First-principles data

Calculations on tetragonal Co2VSi3 (space group No. 115) with PET-OMat-S (machine-learned potential) yield a heat of formation of -0.46 eV atom⁻¹.
Calculations on rhombohedral NbAl5 (space group No. 167) with DFT (PBEsol) yield a heat of formation of -0.24 eV atom⁻¹.
Calculations on rhombohedral CaScSe2 (space group No. 166) with DFT (PBEsol) yield a heat of formation of -1.84 eV atom⁻¹.
With r2SCAN meta-GGA, we obtain for tetragonal Hf2GaSb3 (space group No. 115) a heat of formation of -0.51 eV atom⁻¹.
With PET-MAD-S 1.6 (machine-learned potential), we obtain for trigonal AgCu2Al3 (space group No. 164) a heat of formation of -0.06 eV atom⁻¹.
Calculations on hexagonal ordered Sc2In0.5Al0.5 (space group No. 187) with HSE06 hybrid DFT (remark: doubtful: it includes the strain energy of another functional's geometry) yield a heat of formation of -0.42 eV atom⁻¹.
With r2SCAN meta-GGA, we obtain for monoclinic ordered AlCuSTe0.5Se0.5 (space group No. 8) a heat of formation of -0.59 eV atom⁻¹.
With PBEsol+D3(BJ), we obtain for monoclinic CaInO2Br (space group No. 12) (remark: doubtful: it includes the strain energy of another functional's geometry) a heat of formation of -2.18 eV atom⁻¹.
Calculations on orthorhombic InGaAlBSb4 (space group No. 16) with PET-MAD-S 1.6 (machine-learned potential) yield a heat of formation of 0.02 eV atom⁻¹.
Calculations on monoclinic SnGeSi4 (space group No. 8) with HSE06 hybrid DFT (remark: doubtful: it includes the strain energy of another functional's geometry) yield a heat of formation of 0.07 eV atom⁻¹.
Calculations on rhombohedral CaCu2Sn (space group No. 166) with PET-MAD-S 1.6 (machine-learned potential) yield a heat of formation of -0.27 eV atom⁻¹.
With DFT (PBEsol), we obtain for RbKSe (space group P42/mmc) a heat of formation of -1.06 eV atom⁻¹.
Calculations on orthorhombic RuNiGaMg (space group No. 47) with BEEF-vdW yield a heat of formation of -0.29 eV atom⁻¹.
With MACE-MPA-0 (machine-learned potential), we obtain for trigonal ordered Mg0.25Cd0.75S0.5Te0.5 (space group No. 156) a heat of formation of -0.65 eV atom⁻¹.
With r²SCAN+D3(BJ), we obtain for In2Si4O11 (space group P-1) a heat of formation of -2.48 eV atom⁻¹.
With SOGGA, we obtain for rhombohedral SnB2TiSe6 (space group No. 148) a heat of formation of -0.29 eV atom⁻¹.
With DFT-LDA, we obtain for cubic HfAu2Zn (space group No. 225) a heat of formation of -0.53 eV atom⁻¹.
With PET-OMat-S (machine-learned potential), we obtain for tetragonal ordered Mg0.2Cd0.8Te (space group No. 82) a heat of formation of -0.55 eV atom⁻¹.
With DFT-LDA, we obtain for monoclinic VGe2I6 (space group No. 12) a heat of formation of -0.72 eV atom⁻¹.
Calculations on monoclinic ordered CsPbBr1.5Cl1.5 (space group No. 8) with DFT (PBEsol) yield a heat of formation of -1.49 eV atom⁻¹.
With r2SCAN meta-GGA, we obtain for Na2ScSbTe4 (space group P2/m) a heat of formation of -0.98 eV atom⁻¹.
With r²SCAN+SOC, we obtain for tetragonal ordered Y3CuAl0.5In1.5 (space group No. 107) a heat of formation of -0.47 eV atom⁻¹.
With DFT (PBEsol), we obtain for cubic HfNb2O7 (space group No. 205) a heat of formation of -2.88 eV atom⁻¹.
Calculations on monoclinic ordered PSeBr0.75Cl0.25 (space group No. 8) with r²SCAN+D3(BJ) yield a heat of formation of -0.22 eV atom⁻¹.
With PET-OMat-S (machine-learned potential), we obtain for Ga2AlBAs4 (space group P-42m) a heat of formation of -0.18 eV atom⁻¹.
With TM, we obtain for HfIrSi2 (space group Pmn21) a heat of formation of -0.77 eV atom⁻¹.
Calculations on orthorhombic YCuAg3Zn2 (space group No. 42) with PET-OMat-S (machine-learned potential) yield a heat of formation of -0.21 eV atom⁻¹.
Calculations on monoclinic PtAg4Sn (space group No. 12) with r2SCAN meta-GGA yield a heat of formation of -0.04 eV atom⁻¹.
With DFT-LDA, we obtain for HfAu (space group P4/nmm) (remark: doubtful: it includes the strain energy of another functional's geometry) a heat of formation of -0.60 eV atom⁻¹.
With DFT (PBEsol), we obtain for HfMnPdRh (space group F-43m) a heat of formation of -0.47 eV atom⁻¹.
Calculations on hexagonal LaAuSi (space group No. 186) with vdW-DF2 (remark: doubtful: it includes the strain energy of another functional's geometry) yield a heat of formation of -0.64 eV atom⁻¹.
Calculations on rhombohedral VTaC (space group No. 160) with SevenNet-l3i5 (machine-learned potential) yield a heat of formation of -0.46 eV atom⁻¹.